DFT results

When an O atom (bonded to 1 In and 3 Zn at 1.92 to 2.31 Å) in amorphous oxide with a metal composition of In:Ga:Zn = 4:2:3 (defect-free, quenched sample 1) is calculated with DFT-r2SCAN (remark: such values missed their lab check; a learned potential made the glass), the quadrupole coupling C_Q of ¹⁷O is -1.74 MHz and the field-gradient asymmetry η is 0.67.
When an O atom (bonded to 1 In, 1 Ga and 1 Zn at 1.89 to 2.09 Å) in low-density a-InGaZnO<sub>4</sub> (ρ = 4.75 g/cm³) (defect-free, quenched sample 6) is calculated with LAK on r2SCAN geometries (remark: such values missed their lab check; a learned potential made the glass), the quadrupole coupling C_Q of ¹⁷O is 3.95 MHz.
We ran HSE06 on r2SCAN geometries on an O atom (bonded to 3 Ga; 3.80 Å from the defect) at an O vacancy (charge 0; the missing O was bonded to 3 Ga; nearest metals Ga at 1.2 Å, Ga at 1.9 Å, Ga at 2.5 Å, Ga at 3.3 Å and Ga at 3.4 Å) in amorphous Ga<sub>2</sub>O<sub>3</sub> (a-Ga<sub>2</sub>O<sub>3</sub>) (remark: such values missed their lab check; a learned potential made the glass; includes a lasting rearrangement of the glass) and found that its quadrupole coupling C_Q of ¹⁷O is 3.67 MHz.
When an O atom (bonded to 2 In and 2 Zn; 3.80 Å from the defect) at an O vacancy holding one H (charge +1; as H on metal; the missing O was bonded to 2 In and 1 Zn; nearest metals Zn at 1.9 Å, In at 1.9 Å, In at 2.1 Å, Zn at 3.4 Å and Zn at 3.5 Å) in In-Zn-O in the amorphous phase (In:Zn at. ratio 1:1) is calculated with HSE06 on r2SCAN geometries (remark: such values missed their lab check; a learned potential made the glass), the quadrupole coupling C_Q of ¹⁷O is -2.43 MHz.
When an O atom (bonded to 2 In and 2 Zn at 1.91 to 2.24 Å) in amorphous oxide with a metal composition of In:Ga:Zn = 2:1:2 (defect-free, quenched sample 2) is calculated with HSE06 on r2SCAN geometries (remark: such values missed their lab check; a learned potential made the glass), the quadrupole coupling C_Q of ¹⁷O is -2.86 MHz.
We ran DFT-r2SCAN on an O atom (bonded to 3 Ga at 1.80 to 1.93 Å) in amorphous In-Ga oxide (In:Ga = 1:5) (defect-free, quenched sample 1) (remark: such values missed their lab check; a learned potential made the glass; the sign means little, as η is near 1) and found that its quadrupole coupling C_Q of ¹⁷O is -5.23 MHz and its field-gradient asymmetry η is 0.93.
When an O atom (bonded to 2 In and 1 Ga; 3.04 Å from the defect) at interstitial H (charge +1; as a hydroxyl; nearest metals In at 2.7 Å, In at 2.7 Å, In at 2.7 Å, Ga at 3.0 Å and In at 3.3 Å) in In-Ga-O in the amorphous phase (In:Ga at. ratio 1:1) is calculated with LAK on r2SCAN geometries (remark: such values missed their lab check; a learned potential made the glass), the quadrupole coupling C_Q of ¹⁷O is 5.45 MHz.
We ran DFT-r2SCAN on an O atom (bonded to 5 Zn; to 4 Zn without the defect; 3.82 Å from the defect) at an O vacancy (charge +2; the missing O was bonded to 4 Zn; nearest metals Zn at 2.4 Å, Zn at 2.5 Å, Zn at 2.5 Å, Zn at 2.6 Å and Zn at 2.8 Å) in In-Zn-O in the amorphous phase (In:Zn at. ratio 1:3) (remark: such values missed their lab check; a learned potential made the glass) and found that its quadrupole coupling C_Q of ¹⁷O is 2.14 MHz and its field-gradient asymmetry η is 0.23.
We ran HSE06 on r2SCAN geometries on an O atom (neighbours Ga at 1.83 Å (which has 5 O), Zn at 1.83 Å (4 O), Ga at 1.85 Å (4 O); 2.98 Å from the defect) at an O vacancy holding one H (charge +1; as H on metal; the missing O was bonded to 3 Ga; nearest metals Ga at 1.9 Å, Ga at 2.4 Å, Ga at 2.6 Å, Ga at 3.0 Å and Zn at 3.3 Å) in Ga-Zn-O in the amorphous phase (Ga:Zn at. ratio 2:1) (remark: such values missed their lab check; a learned potential made the glass; includes a lasting rearrangement of the glass) and found that its quadrupole coupling C_Q of ¹⁷O is 6.65 MHz and its field-gradient asymmetry η is 0.06.
We ran DFT-r2SCAN on an O atom (bonded to 1 In and 3 Ga; to 3 Ga without the defect; 2.40 Å from the defect) at an O vacancy holding two H (charge +2; as one H on metal and a hydroxyl; the missing O was bonded to 2 In and 1 Ga; nearest metals Ga at 1.9 Å, In at 2.1 Å, In at 2.2 Å, Ga at 3.2 Å and Ga at 3.2 Å) in amorphous oxide with a metal composition of In:Ga:Zn = 1:3:2 (remark: such values missed their lab check; a learned potential made the glass) and found that its quadrupole coupling C_Q of ¹⁷O is 3.59 MHz and its field-gradient asymmetry η is 0.35.
When an O atom (bonded to 1 In, 1 Ga and 2 Zn; to 1 In, 1 Ga and 1 Zn without the defect; 3.52 Å from the defect) at an O vacancy (charge +2; the missing O was bonded to 1 In and 3 Zn; nearest metals Zn at 2.0 Å, Zn at 2.0 Å, Zn at 2.3 Å, In at 2.4 Å and In at 3.3 Å) in amorphous oxide with a metal composition of In:Ga:Zn = 1:1:2 is calculated with DFT-r2SCAN (remark: such values missed their lab check; a learned potential made the glass; includes a lasting rearrangement of the glass), the quadrupole coupling C_Q of ¹⁷O is 3.47 MHz and the field-gradient asymmetry η is 0.67.
We ran DFT-r2SCAN on an O atom (bonded to 2 In and 1 Zn at 1.96 to 2.09 Å) in amorphous In-Ga-Zn oxide (In:Ga:Zn = 2:1:1) (defect-free, quenched sample 4) (remark: such values missed their lab check; a learned potential made the glass) and found that its quadrupole coupling C_Q of ¹⁷O is 5.19 MHz and its field-gradient asymmetry η is 0.39.
When an O atom (bonded to 3 Ga; 3.44 Å from the defect) at an O vacancy holding one H (charge -1; as H on metal; the missing O was bonded to 3 Ga; nearest metals Ga at 1.8 Å, Ga at 2.2 Å, Ga at 2.4 Å, Ga at 2.8 Å and Zn at 3.2 Å) in amorphous oxide with a metal composition of In:Ga:Zn = 1:4:1 is calculated with LAK on r2SCAN geometries (remark: such values missed their lab check; a learned potential made the glass; it may ionize in a larger cell; metals trap two of the electrons, and in HSE06 such forms are almost never as stable as charge +1), the quadrupole coupling C_Q of ¹⁷O is 4.46 MHz.
When an O atom (bonded to 2 In and 2 Zn; 3.77 Å from the defect) at an O vacancy holding one H (charge +1; as H on metal; the missing O was bonded to 1 Ga and 2 Zn; nearest metals Ga at 1.9 Å, Zn at 2.0 Å, Zn at 2.3 Å, In at 3.0 Å and Ga at 3.4 Å) in amorphous oxide with a metal composition of In:Ga:Zn = 5:1:3 is calculated with LAK on r2SCAN geometries (remark: such values missed their lab check; a learned potential made the glass), the quadrupole coupling C_Q of ¹⁷O is -3.21 MHz.
We ran DFT-r2SCAN on an O atom (bonded to 4 In; 2.88 Å from the defect) at an O vacancy holding one H (charge +1; as H on metal; the missing O was bonded to 3 In and 1 Ga; nearest metals Ga at 1.8 Å, In at 2.3 Å, In at 2.4 Å, In at 2.8 Å and In at 3.7 Å) in amorphous In-Ga oxide (In:Ga = 3:1) (remark: such values missed their lab check; a learned potential made the glass) and found that its quadrupole coupling C_Q of ¹⁷O is -2.56 MHz and its field-gradient asymmetry η is 0.50.
When an O atom (bonded to 1 Ga and 2 Zn at 1.79 to 1.95 Å) in amorphous In-Ga-Zn oxide (In:Ga:Zn = 1:1:4) (defect-free, quenched sample 4) is calculated with DFT-r2SCAN (remark: such values missed their lab check; a learned potential made the glass; the sign means little, as η is near 1), the quadrupole coupling C_Q of ¹⁷O is 3.78 MHz and the field-gradient asymmetry η is 0.96.